{"formula": "a-InGaZnO4 model prepared by cooling at 3 K/ps", "case": "O atom (of those within 4 Å) whose 1s level changes most at an O vacancy (charge 0)", "xc": "r²SCAN with half a core hole", "remark": "such values missed their lab check; a learned potential made the glass; some sites may ionize in a larger cell; some sites include a lasting rearrangement of the glass", "onset of the O K-edge absorption (where the cross-section reaches 0.25 Mb, with 1 eV broadening, calibrated to ZnO's measured peak, mean over the 6 sites where it's bonded to 1 In, 1 Ga and 1 Zn) [eV]": 531.41, "centroid of the O K-edge absorption (over 528 to 548 eV, with 1 eV broadening, calibrated to ZnO's measured peak, mean over 31 sites) [eV]": 538.76, "centroid of the O K-edge absorption (over 528 to 548 eV, with 1 eV broadening, calibrated to ZnO's measured peak, lowest of 31 sites) [eV]": 537.94, "centroid of the O K-edge absorption (over 528 to 548 eV, with 1 eV broadening, calibrated to ZnO's measured peak, highest of 31 sites) [eV]": 539.35, "scatter (1σ) of the centroid of the O K-edge absorption (over 31 sites) [eV]": 0.33}
{"formula": "alpha-Al2O3", "sg": "R-3c", "case": "Cl on O's site next to Si on Al's site, charge +1, spin 1/2, about C1 symmetry, nucleus: O with 3 Al at 1.80 to 1.94 Å, 2.42 Å from the atom with the most spin", "xc": "r²SCAN on HSE06 geometries", "remark": "this charge is never the stable one; in a test radical the isotropic part was over 25% off the all-electron value", "isotropic ¹⁷O hyperfine coupling a [MHz]": -76.5, "axial ¹⁷O hyperfine coupling b (A∥ = a + 2b) [MHz]": -11.0}
{"formula": "hydrogenated amorphous silicon carbide (SiC:H) with 42% H (modelled as Si40C44H60)", "case": "reaction Si-Si + CH3OH → Si-OCH3 + H-Si of one molecule with one Si-Si bond, mean over 3 typical bonds", "xc": "r²SCAN+rVV10", "remark": "this method missed its lab check on reaction energies; the glass is a bond-switching model; many such bonds gave no path", "reaction energy (from the free gas and the empty glass, negative if favourable) [eV]": 0.63}
{"formula": "atomic hydrogen incorporated interstitially just below the Al-terminated (100) facet of NiAl", "case": "energetically most favourable site up to 2.15 Å into the slab, at 1.5 H atoms per square nanometre", "xc": "r²SCAN+rVV10 on rescaled rev-vdW-DF2 geometries", "remark": "the same calculation in rev-vdW-DF2 missed its lab check on pure metals; the clean slab may be magnetic", "absorption energy (H taken from gaseous ½ H2, negative if exothermic) [eV]": 0.82}
{"formula": "amorphous gallium zinc oxide with an atomic Ga:Zn ratio of 1:5", "case": "O atom (bonded to 1 Ga and 3 Zn; 2.73 Å from the defect) at an O vacancy (charge 0; the missing O was bonded to 5 Zn; nearest metals Zn at 1.9 Å, Zn at 2.0 Å, Zn at 2.1 Å, Zn at 2.4 Å and Zn at 2.6 Å)", "xc": "r2SCAN", "remark": "not checked against measurements; a learned potential made the glass; with the core hole its sign may differ", "initial-state O 1s binding-energy shift (relative to its element's mean in the defect-free film) [eV]": 0.31, "initial-state O 1s binding-energy shift (relative to the same atom without the defect) [eV]": 0.14}
{"formula": "bare (110) surface of InAs", "case": "gain peak (mostly the C-H stretch of CH3 bonded to N; the higher in wavenumber of 2 such) in the infrared difference spectrum (after less before, reacting groups only, field normal to the surface, 20 cm-1 line width) of the step SiMe3(NMe2) → SiMe3* + NMe2*, 1.6 nm² per periodic cell", "xc": "r²SCAN+rVV10", "remark": "the product may have lower forms", "harmonic wavenumber [cm-1]": 2936}
{"formula": "beta-Ga2O3", "sg": "C2/m", "case": "Hf on Ga's site next to N on O's site, in its lowest form at each charge", "xc": "r2SCAN", "remark": "the pair may not be bound; not checked against measurements", "relaxation volume (charge +1, Fermi level at the valence band top) [Å³]": 9.8, "relaxation volume (charge +1, Fermi level at the conduction band bottom) [Å³]": 17.0}
{"formula": "P_i in amorphous Ti37Al27C36", "case": "inserted into the largest voids, then relaxed, average over sites", "xc": "r2SCAN", "remark": "not checked against measurements; a learned potential made the glass; an estimate, as the glass settled further at some sites", "solution energy (against bulk P) [eV]": -0.49}